Computed values

Ca5LaAg6 [Cmmm] | r2SCAN | plasma frequency 4.15 eV | Fermi velocity vF (rms) 4.77 ×10⁵ m/s | product of electrical resistivity ρ and carrier mean free path λ 14.8 ×10⁻¹⁶ Ω m² | lowest Drude plasma frequency 3.92 eV | largest principal value of ωp 4.40 eV | product of resistivity and electron mean free path along the most favourable axis 12.9 ×10⁻¹⁶ Ω m²